First-principles data

amorphous phase of InGaZnO<sub>4</sub> (270 K/ps quench), O atom (bonded to 2 Ga and 1 Zn; 2.79 Å from the defect) at an O vacancy holding two H (charge +2; as one H on metal and a hydroxyl; the missing O was bonded to 1 In, 1 Ga and 2 Zn; nearest metals Ga at 1.8 Å, In at 2.1 Å, Zn at 2.4 Å, Zn at 2.5 Å and In at 3.5 Å) / LAK on r2SCAN geometries (remark: such values missed their lab check; a learned potential made the glass) / ¹⁷O quadrupole coupling constant (C_Q) 5.67 MHz